[r²SCAN+rVV10] CaTiIrO6 (P21): magnetic moment = 0.0 Bohr magnetons per atom
[HSEsol] LiCuTiBr6 (P1): magnetic moment = 0.0 Bohr magnetons per atom
[r2SCAN] Li2CuAuO4 (P42/mnm): magnetic moment = 0.0 Bohr magnetons per atom
[PBE] Li2MnF4 (I4/mmm): magnetic moment = 0.0 Bohr magnetons per atom
[r2SCAN] RhCu2 (I4/mmm) (remark: the magnetic order is undecided): magnetic moment = 0.2 Bohr magnetons per atom
[r2SCAN] LiAlTcO4 (Imm2): magnetic moment = 0.0 Bohr magnetons per atom
[HSE06] Ba3HgTa2O9 (P-3m1): magnetic moment = 0.0 Bohr magnetons per atom
[r2SCAN] Gd7Lu2O3N7 (R3m) (remark: the magnetic order is undecided): magnetic moment = 2.6 Bohr magnetons per atom
[r2SCAN] Li2MnS2 (P-3m1): magnetic moment = 0.0 Bohr magnetons per atom
[r2SCAN] SrBiF7 (P21): magnetic moment = 0.0 Bohr magnetons per atom
[r2SCAN] double perovskite Ba2InSbO6: magnetic moment = 0.0 Bohr magnetons per atom
[HSE06] Be2HBO3F2 (P2): magnetic moment = 0.0 Bohr magnetons per atom
[r2SCAN] TbPt3Ge4 (C2/m) (remark: 4f moments left out): magnetic moment = 0.0 Bohr magnetons per atom
[PBE] ThCo4P3 (P4/mmm): magnetic moment = 0.0 Bohr magnetons per atom
[r2SCAN] CsKBe2O3 (Fmm2): magnetic moment = 0.0 Bohr magnetons per atom
[r2SCAN] TiFeAl (Ama2): magnetic moment = 0.4 Bohr magnetons per atom
[r²SCANh] Na2MgPdH4 (P4/mmm): magnetic moment = 0.0 Bohr magnetons per atom
[r2SCAN] ScCrWO6 (P42nm): magnetic moment = 0.0 Bohr magnetons per atom
[r²SCAN+rVV10] KTbTe2 (R-3m) (remark: 4f moments left out): magnetic moment = 0.0 Bohr magnetons per atom
[r²SCAN+D4] SbPS2 (C2/c): magnetic moment = 0.0 Bohr magnetons per atom
[r²SCAN+U] Na8Cr7WO16 (P2/m): magnetic moment = 0.0 Bohr magnetons per atom
[r2SCAN] BiAuO2 (C2/c): magnetic moment = 0.0 Bohr magnetons per atom
[r2SCAN] Fe2SbO6 (P-421m): magnetic moment = 0.0 Bohr magnetons per atom
[r2SCAN] CsRhF7 (C2/m): magnetic moment = 0.3 Bohr magnetons per atom
[r²SCAN+rVV10] HgB2O4 (P21/c): magnetic moment = 0.0 Bohr magnetons per atom
[PBE] Mn15Ga3Sb2 (I4/mmm): magnetic moment = 0.3 Bohr magnetons per atom
[r2SCAN] Na2PuF6 (P3) (remark: the magnetic order is undecided): magnetic moment = 0.4 Bohr magnetons per atom
[r2SCAN] RbYbO2 (R-3m): magnetic moment = 0.2 Bohr magnetons per atom
[r2SCAN] Sr3Ag2Zn4Ga6 (I4/mmm): magnetic moment = 0.0 Bohr magnetons per atom
[r²SCAN+rVV10] Tl6SnI10 (P-31m): magnetic moment = 0.0 Bohr magnetons per atom
[r²SCAN+U] Cr3MoO8 (Cmmm) (remark: the magnetic order is undecided): magnetic moment = 0.7 Bohr magnetons per atom
[PBE] Nb2FeB2 (P4/mbm): magnetic moment = 0.0 Bohr magnetons per atom